Calculated properties

Zr2N [P4_2/mnm]; r²SCAN+rVV10; electronic DOS in a window of about ±0.4 eV centered on the Fermi energy 0.454 states/eV per atom
Ru2PS2Br [P2_1]; PBEsol (remark: doubtful); electronic DOS in a window of about ±0.4 eV centered on the Fermi energy 0.205 states/eV per atom
Hf5TiN6 [P-3m1], carbon-on-nitrogen substitution (site 2 of 3), 16.7% C; PBE; electronic DOS in a window of about ±0.4 eV centered on the Fermi energy 0.302 states/eV per atom
Y2AlSi2 [C2/m]; r2SCAN; electronic DOS in a window of about ±0.4 eV centered on the Fermi energy 0.396 states/eV per atom
TaC [P6_3/mmc], neutral interstitial tantalum, 32-atom cell; PBEsol; electronic DOS in a window of about ±0.4 eV centered on the Fermi energy 0.379 states/eV per atom
Co4NiSi10 [P-1], neutral Si interstitial, 30-atom cell; PBE; electronic DOS in a window of about ±0.4 eV centered on the Fermi energy 0.223 states/eV per atom
C15 MgZn2, neutral magnesium-site vacancy, 24-atom cell; PBEsol; electronic DOS in a window of about ±0.4 eV centered on the Fermi energy 0.274 states/eV per atom
LiZn3 [P6_3/mmc], neutral zinc-site vacancy, 24-atom cell; r2SCAN (remark: doubtful); electronic DOS in a window of about ±0.4 eV centered on the Fermi energy 0.241 states/eV per atom